Calculated properties

TASK predicts that cubic Ba2UMnS6 (Fm-3m) (uniaxial ε_[110] = +1.5%, ε⊥ = 0) has a magnetic moment of 0.50 μB per atom.
HSE predicts that rhombohedral RbMoBr6 (R-3m) has a magnetic moment of 0.12 μB per atom.
r²SCAN gives orthorhombic Co4AgCu (Amm2) a magnetic moment of 1.27 μB per atom.
r²SCAN predicts that rhombohedral Hf2Re3Fe (R-3m) has a magnetic moment of 0.51 μB per atom.
BLYP gives trigonal K2MoF6 (P-3m1) a magnetic moment of 0.22 μB per atom.
HSE gives cubic CmPt2 (Fd-3m) (uniaxial ε_[111] = +1%, ε⊥ = 0) a magnetic moment of 2.37 μB per atom.
DFT-LDA gives orthorhombic Mn2Co3NiAu2N (Fmm2) a magnetic moment of 1.10 μB per atom.
r²SCAN predicts that tetragonal YCrNi6 (P4/mmm) has a magnetic moment of 0.20 μB per atom.